When [Co(NH₃)(OH)(H₂O)₄]+ in aqueous media (oct., spin mult. 4) is calculated with B3LYP-D4/C-PCM with no outer waters (remark: a structure keeps a stray imaginary mode), the cobalt–ammonia bond length is 2.139 Å, the Co–O(hydroxo) bond length is 1.953 Å, the d_min(Co–OH2) is 2.192 Å and the max. cobalt–water bond length r(Co–O_w) is 2.232 Å.